{"formula": "Mg₂Ga₂AlVS₆Se₂", "sg": "Cm", "xc": "HSE06", "remark": "doubtful: it includes the strain energy of another functional's geometry", "ΔE_mix vs. Cm MgGaAlS₃Se and Cm MgGaVS₃Se [meV atom⁻¹]": -0.480}